formula; case; functional; remark; ⁷¹Ga quadrupolar coupling constant C_Q [MHz]
InGaZnO4 in the amorphous state; "Ga atom (bonded to 4 O and 1 H; to 4 O without the defect; 1.87 Å from the defect) at interstitial H (charge -1; as H on metal; nearest metals Ga at 1.9 Å, In at 1.9 Å, Ga at 3.2 Å, Ga at 3.2 Å and Ga at 3.4 Å)"; LAK on r2SCAN geometries; "such values missed their lab check; a learned potential made the glass; usually not the lowest form at this charge; includes a lasting rearrangement of the glass"; -13.9